Simulation summary

0.6 µm of AlAs, doped to 2e15 cm⁻³; PBE phonon scattering with HSE06-matched bands in an energy-diffusion equation; electrons' drift velocity at breakdown: 0.663 10⁷ cm/s
Pd/Pd(100) (ε = +2%, T = 540 K, F = 0.3 ML/s); GGA-PBE; terrace barrier: 0.750 eV
Hf5CuSn3 (space group P63/mcm); r²SCAN; magnetic moment: 0.00 μB/atom
SrPrAl4 (space group F-43m); BEEF-vdW; density: 4.14 g/cm³; states at Fermi level: 0.50 per eV per atom